Simulation summary

Calculations on 2% biaxially tensile-strained free-standing ML 2H-WS2 containing one Ta_W defect with r2SCAN+rVV10 (remark: a lower bound, as the guest's own compounds aren't counted; not checked against measurements) yield a formation energy when neutral (W-rich, with Ta from bcc Ta) of -0.91 eV and a formation energy when neutral (S-rich, with Ta from bcc Ta) of -3.42 eV.
Calculations on Ni_ad on free-standing 1L 2H-MoS2 at ε_biax = −2% with r2SCAN+rVV10 (remark: not checked against measurements) yield a formation energy when neutral (from fcc Ni) of 1.66 eV.